Crystal; Symmetry; Case; Method; Result
Ca₃Ir₄Sn₄; I4̄2m; Sb on the Sn site (SbSn), 1/12 substitution; BEEF-vdW; density of states N(E) averaged over approximately EF ± 0.4 eV 0.451 states/eV per atom
Ni3GaTe2; P63/mmc; sheet, 4 layers; HSE06+D3(BJ); density of states N(E) averaged over approximately EF ± 0.2 eV 0.417 states/eV per atom
Cu₂SnS₂Se (110) surface; Cmc2₁; 11.6 Å thick layer; DFT (r2SCAN); electron affinity 4.86 eV
Y2Pd6B; R-3m; (0001) surface, 18.5 Å film; hybrid DFT (HSE06); density of states N(E) averaged over approximately EF ± 0.2 eV 0.368 states/eV per atom